tetragonal HfSn2O4 (P4_2/mbc) was studied in r2SCAN+rVV10, where its volumetric mass density equals 6.73 g/cm3, its E_hull (compound itself excluded from the hull) equals 98 meV atom⁻¹ and its cohesive energy of the solid equals 5.97 eV per atom.
beta-gallium(II) sulfide was studied in r2SCAN+D4, where its volumetric mass density equals 3.92 g/cm3 and its E_hull (compound itself excluded from the hull) equals -91 meV atom⁻¹. In experiments on it, the density is 3.86 g/cm³ (hexagonal (lamellar)).
In4AsTe3 (Pm-3m) was studied in r2SCAN meta-GGA, where its volumetric mass density equals 6.71 g/cm3, its E_hull (compound itself excluded from the hull) equals 158 meV atom⁻¹, its cohesive energy of the solid equals 2.71 eV per atom and its total density of states (TDOS) at EF equals 0.31 per eV per atom.
orthorhombic LiCu2Mn6Te9 (Imm2) was studied in r2SCAN meta-GGA, where its volumetric mass density equals 5.02 g/cm3, its E_hull (compound itself excluded from the hull) equals 68 meV atom⁻¹, its cohesive energy of the solid equals 3.19 eV per atom and its total density of states (TDOS) at EF equals 0.35 per eV per atom.
tetragonal LiGd3W3SiO16 (P-4) was studied in r2SCAN meta-GGA, where its volumetric mass density equals 7.30 g/cm3, its E_hull (compound itself excluded from the hull) equals 3 meV atom⁻¹ and its cohesive energy of the solid equals 6.61 eV per atom.
hexagonal Cu3(BO3)2 (copper orthoborate) (P6/m) was studied in r2SCAN+U, where its volumetric mass density equals 2.69 g/cm3 and its E_hull (compound itself excluded from the hull) equals 137 meV atom⁻¹.
Within r2SCAN meta-GGA, tetragonal CsAsO3 (P-42_1c) is found to have a volumetric mass density of 4.22 g/cm3, an E_hull (compound itself excluded from the hull) of 12 meV atom⁻¹ and a cohesive energy of the solid of 4.08 eV per atom.
Within r2SCAN meta-GGA, triclinic Li3MgSbO5 (P-1) is found to have a volumetric mass density of 4.36 g/cm3.